DFT results

monoclinic NaLiSiAs2 (C2/m, monoclinic); r²SCAN; mh* along b: 0.25 m₀; a-axis hole effective mass: 1.2 m₀
rhombohedral La-Pd-Au compound La3Pd2Au (R-3c, rhombohedral); r²SCAN; bulk resistivity times mean free path along the axis where the product is largest: 29.5 ×10⁻¹⁶ Ω m²